Simulation summary

At the LDA on r²SCAN+rVV10 geometries level, an unsupported 6-cation-layer slab model of the rutile (P42/mnm) TiO2 (101) surface ((2×1) surface cell of 50 Å², 2 NH3 adsorbed per side) (remark: not checked against measurements; these methods wrongly put other TiO2 phases below rutile) shows a total energy referenced to the bulk P42/mnm rutile phase and isolated NH3 molecules (T = 0 K) of 78.5 meV per cation.